Q: What does r2SCAN give for Mn₂CoSb in No. 44?
A: The first-neighbor distance r(Mn–Co) is 2.69 Å, the first-neighbor distance r(Co–Sb) is 2.75 Å and the smallest manganese–manganese separation d_min is 2.75 Å.

Q: What does r2SCAN give for NpOSe in P4/nmm?
A: The electronic density of states at the Fermi level N(E_F) is 0.058 per eV per atom.

Q: What does r2SCAN give for KAgNpS3 in Cmcm?
A: The K_0 is 33 GPa.

Q: What does r2SCAN+rVV10 give for C₈H₅FeNO₂S in No. 2?
A: The first-neighbor distance r(H–C) is 1.08 Å, the first-neighbor distance r(C–O) is 1.15 Å, the first-neighbor distance r(N–C) is 1.17 Å, the first-neighbor distance r(C–S) is 1.66 Å and the first-neighbor distance r(Fe–C) is 1.75 Å.